First-principles data

formula, space group, system, method, remark, result
monoclinic P21/c HfO2 with 6.25% cation-site Na doping and 4.69% of O sites vacant for charge compensation, -, "zero pressure, one Hf30Na2O61 SQS", LDA, not checked against measurements, shortest axis of the pseudocubic unit cell 5.064 angstrom; intermediate axis length of the pseudocubic unit cell 5.132 angstrom; longest pseudocubic lattice parameter 5.240 angstrom
protolytic elimination of HCl from GeCl2I2 + HI to form GeClI3 in the gas phase, -, -, ωB97X-D3(BJ), -, "Δ_rS(298 K, 1 bar) -7.6 J/(mol K); ZPE contribution to the enthalpy of reaction 1.8 kJ mol⁻¹"
ordered Hf0.5Zr0.5O2, "Pc, monoclinic", "strontium on the hafnium site, polar orthorhombic phase, Hf and Zr in alternate (001) planes, charge -1, spin 1/2, about C1 symmetry, nucleus: Hf with 7 O at 2.03 to 2.26 Å, 2.08 Å from the atom with the most spin", HSE, this charge is never the stable one, Voronoi spin population of the atom -0.014 electrons; PAW-sphere s spin population of the atom -0.001 electrons; site-projected net spin of p character (PAW sphere) -0.001 electrons; d contribution to the site's PAW-sphere spin magnetisation -0.013 electrons
gas-phase dissociative electron attachment e⁻ + GaMe2(NEtMe) → GaMe2 + NEtMe⁻, -, -, CCSD(T)//ωB97X-D3(BJ), not checked against measurements, thermodynamic threshold energy at 0 K 2.93 eV
GaAs, -, "pair made of a vacant gallium site and selenium on the arsenic site, charge 0, spin 1, about Cs symmetry, nucleus: As with 4 Ga at 2.45 to 2.48 Å, 4.09 Å from the atom with the most spin, mean of 2 alike", r2SCAN on HSE06 geometries, the ground state is unsure, C_Q(⁷⁵As) 14.0 MHz; Voronoi spin population of the atom 0.045 electrons
HCOOH on the (100) surface of iridium, -, -, rev-vdW-DF2, -, smallest bond length between O of the adsorbate and Ir of the surface 2.13 angstrom; length of the longest O-C bond within the adsorbed species 1.30 angstrom; intra-adsorbate C–H bond length 1.10 angstrom; intra-adsorbate O–H bond length 1.02 angstrom
"the aqueous cleavage of the Si-C bond of SiF3-C2H5 (a cluster model of a low-k film, as made or after a plasma) by OH⁻", -, "3 further explicit waters, etchant at 1 mol/L, associative path", r2SCAN-D4/SMD//B3LYP-D4, this method missed its lab check; the change with temperature is unreliable, "log10 k (Eyring, per bond, k in s⁻¹, 80 °C, 1 M etchant) -5.8"
alpha-Al2O3, -, "pair made of magnesium on the aluminum site and carbon on the aluminum site, charge +2, spin 1, about C1 symmetry, nucleus: Al with 6 O at 1.79 to 2.01 Å, 3.3 Å from the atom with the most spin", r2SCAN on HSE06 geometries, -, ²⁷Al nuclear quadrupole coupling constant (NQCC) -4.19 MHz; Voronoi spin population of the atom -0.008 electrons
low-cristobalite SiO2(101) with 4.9 NH2 per square nanometre, -, "etch step (*O)SiF3 + HF(g) → *OH + SiF4(g) (HF breaking the last Si-O back bond; once the site has reacted with 2 HF), in-plane cell area of 1.63 nm²", HSE06-D3(BJ)//r2SCAN+rVV10, "not checked against measurements; the surface is metastable, as it has a lower form", "E_ads = E(surface + reactant) − E(surface) − E(reactant) -0.71 eV; ΔE_rxn with reactants and products at infinite separation 0.25 eV; energy of reaction for the most favourable site examined, with reactants and products at infinite separation 0.01 eV; reaction energy from separated reactants to adsorbed products -0.20 eV"
Ga2O3 with an amorphous structure, -, "Ga atom (bonded to 4 O; 3.50 Å from the defect) at an O vacancy with one H 3.0 Å away (charge -1; as H on metal; the missing O was bonded to 3 Ga; the metals nearest to the vacant site are Ga at 1.0 Å, Ga at 1.8 Å, Ga at 2.5 Å, Ga at 3.0 Å and Ga at 3.2 Å)", r²SCAN, "not checked against measurements; a learned potential made the glass; metals trap two of the electrons; includes a lasting rearrangement of the glass; without the cell's charged background, about 0.2 eV higher per unit of positive charge; with the core hole its sign may differ", "initial-state chemical shift of the Ga 1s binding energy from its mean in the defect-free film -0.42 eV; Ga 1s binding energy shift in the initial-state approximation, relative to the same atom without the defect -0.10 eV"
amorphous In-Ga-Zn oxide (In:Ga:Zn = 2:3:1), -, "O atom (bonded to 1 In, 1 Ga and 1 Zn; 2.67 Å from the defect) at an O vacancy holding one H (charge +1; as H on metal; the missing O was bonded to 1 In, 2 Ga and 1 Zn; nearest metals Ga at 1.8 Å, Zn at 2.2 Å, In at 2.4 Å, Ga at 3.1 Å and Zn at 3.5 Å)", r²SCAN, such values missed their lab check; a learned potential made the glass; includes a lasting rearrangement of the glass, ¹⁷O quadrupolar coupling constant C_Q 5.34 MHz; quadrupolar asymmetry parameter η_Q 0.62
Cl diffusion along the Σ19 (116)[1-10] symmetric tilt grain boundary in bcc Mo, -, -, RPBE, the same calculation in r2SCAN missed its lab check, E_seg relative to the most stable bulk Mo site (negative = bound) -2.78 eV
HCN adsorbed on Si-terminated NbSi2(10-12) precovered with 2.0 N per nm², -, 1.53 nm² cell, rev-vdW-DF2, the surface itself rearranges; the search may have missed a lower arrangement of the layer, smallest bond length between C of the adsorbate and Si of the surface 1.87 angstrom; smallest bond length between C of the adsorbate and Nb of the surface 2.36 angstrom; smallest bond length between N of the adsorbate and Si of the surface 1.81 angstrom; smallest bond length between N of the adsorbate and Nb of the surface 2.27 angstrom; intra-adsorbate C–H bond length 1.10 angstrom; intra-adsorbate C–N bond length 1.41 angstrom
Al3Sc, "Pm-3m, cubic", "Cu₃Au-type, simple shear on the (110) plane in the [1-10] direction, other stress components relaxed", GGA-PBEsol, -, Cauchy shear stress at 1.4% shear strain 1.10 GPa; Cauchy shear stress at 3.5% shear strain 2.70 GPa; Cauchy shear stress at 7% shear strain 5.12 GPa; Cauchy shear stress at 10.5% shear strain 7.14 GPa; Cauchy shear stress at 14% shear strain 8.66 GPa; Cauchy shear stress at 17.5% shear strain 9.48 GPa
"adsorbed N atom on CH2CHCH2-precovered Ru(0001), CH2CHCH2 precoverage 2.9 × 10¹⁴ cm⁻²", -, A = 1.02 nm², rev-vdW-DF2, -, q_Bader(ads) -0.90 e; change in surface work function after adsorption 0.06 eV; upper end of the adsorbate's harmonic vibrational spectrum 539 cm^-1
a-InGaZnO (In:Ga:Zn = 3:1:1), -, "In atom (neighbours O at 2.09, 2.09, 2.16 and 2.24 Å; H at 2.23 Å; nearest metal Ga at 2.83 Å; 2.1 Å from the defect) at an O vacancy with one H 3.0 Å away (charge 0; as H on metal; the missing O was bonded to 2 In, 1 Ga and 1 Zn; the metals nearest to the vacant site are In at 2.0 Å, In at 2.1 Å, In at 2.5 Å, Zn at 2.6 Å and Ga at 3.2 Å)", LAK on r2SCAN geometries, a learned potential made the glass; this form is never the stable one in HSE06, integrated s spin density within the atom's PAW sphere 0.045 electrons; spin-up minus spin-down p occupancy of the atom's PAW sphere 0.038 electrons; net spin of d character in the atom's projector augmented-wave sphere 0.008 electrons
amorphous In-Zn-O with In:Zn = 1:1, -, "In atom (bonded to 4 O; to 5 O without the defect; 2.54 Å from the defect) at an O vacancy (charge +2; the missing O was bonded to 1 In and 2 Zn; nearest metals Zn at 2.1 Å, Zn at 2.1 Å, In at 2.5 Å, In at 3.4 Å and Zn at 3.5 Å)", LAK on r2SCAN geometries, "such values missed their lab check, which had only other elements; a learned potential made the glass", ¹¹⁵In C_Q 247 MHz
"HCl-covered hexagonal La2O3(0001) (1.7 HCl per nm², starting from the bare surface)", -, cell area 1.20 nm², r2SCAN+rVV10, -, average Bader charge on added Cl atoms coordinated to 3 La -0.78 e; ⟨d(Cl–La)⟩ for added Cl bonded to 3 La 3.093 angstrom
m-ZrO2, -, "pair made of strontium on the zirconium site and niobium on the zirconium site, charge -2, spin 1/2, about C1 symmetry, nucleus: Zr with 7 O at 1.99 to 2.31 Å, 3.92 Å from the atom with the most spin", DD-PBE0 on HSE06 geometries, hardly checked against measurements for such a metal; the isotropic part lacks core polarization, anisotropic component (A∥ − A_iso)/2 of the ⁹¹Zr hyperfine tensor 0.78 MHz
an extra O atom in amorphous Ru46W28N26, -, "in one cell, at the most stable site, with nearby atoms W 2.00, Ru 2.07, W 2.07, W 2.21 Å away, without zero-point energy", RPBE on rescaled r2SCAN geometries, "not checked against measurements; the glass itself settled at a site, which makes this unsure; a most stable site has a host atom moved to another place, and a lower one may have been missed; a learned potential made the glass", energy change per atom on dissolving from triplet O2 gas into the most stable site -1.73 eV
the reactant complex of the gas-phase ligand exchange Pt(MeCp)(CH3)3 + Al(C2H5)3 → Pt(C2H5)(MeCp)(CH3)2 + Al(C2H5)2(CH3), -, singlet, ωB97X-D3(BJ), -, "S_rel (298 K, 1 bar, separated reactants as zero) -213.6 J/(mol K); total Hirshfeld charge of the reactant 1 fragment 0.20 e"
bare Ti(0001) surface, -, "ordered monolayer of the amine C8H19N (R-NH2 → RNH2*, R = octyl), coverage 3.85 molecules nm⁻², 2 per surface cell", optB88-vdW on rev-vdW-DF2 geometries, "this kind of calculation missed its lab check; r2SCAN+rVV10's magnetism here may be an artefact; such changes were mostly too negative; noisy by about 0.05 eV; without spin, though the layer may be magnetic", change in work function after coating (Δφ) -2.43 eV
S in place of one Si atom in the top plane of the Mo/Si-terminated tetragonal MoSi2(110) surface, -, S relaxes off the site, rev-vdW-DF2, this method missed its lab check on pure metals, "incorporation energy of S in place of Si (vs. gaseous H2S less H2 for S, crystalline Si for the removed atom) -0.96 eV; energy change on moving the impurity to this site from an equivalent site 4.5 Å below the surface -1.90 eV"
rutile GeO2, -, "pair made of a vacant oxygen site and fluorine on the oxygen site, charge 0, spin 1/2, about C2v symmetry, nucleus: O with 3 Ge at 1.84 to 1.99 Å, 1.99 Å from the atom with the most spin, mean of 4 alike", HSE, -, a_iso(¹⁷O) -70.0 MHz; anisotropic part b of the ¹⁷O hyperfine interaction (A∥ = a_iso + 2b) -7.38 MHz; e²qQ/h for ¹⁷O 7.50 MHz; electric field gradient asymmetry parameter 0.16; Voronoi spin population of the atom 0.048 electrons; PAW-sphere s spin population of the atom 0.008 electrons